{"formula": "orthorhombic Y2Ir2In", "sg": "Immm", "case": "(100) in-plane biaxial strain of -1.5%", "xc": "DFT-r2SCAN", "cell volume per atom [Å³/atom]": 21}
{"formula": "Mg2CoSn", "sg": "P63/mmc", "xc": "DFT-r2SCAN", "cell volume per atom [Å³/atom]": 18}